With DFT-r2SCAN, we obtain for MnCo4Al3 (space group Pmmm) a net magnetization of 0.58 μB/atom.